Calculations on an indium-on-tin substitution (In_Sn) in ThSnCl6 (space group P-6) with r²SCAN+rVV10, against HSE06's band edges yield a defect's donor level, below the conduction-band bottom of 2.46 eV, a defect's acceptor level, above the valence-band top of 1.65 eV and a defect's deepest level, from the nearer band edge of 1.65 eV.
Calculations on WS2: monolayer WS2 with 3 S removed, structure 858de2 with r2SCAN yield an energy from the start of -0.24 eV.